Computed values

Experimentally, Ni (Fm-3m) has a work function of 5.35 eV. With LDA on rescaled PBEsol geometries, we obtain for the (465) nickel surface in Fm-3m (non-reconstructed, misoriented from the (111) plane) (remark: not checked against measurements) a vacuum work function of 5.27 eV.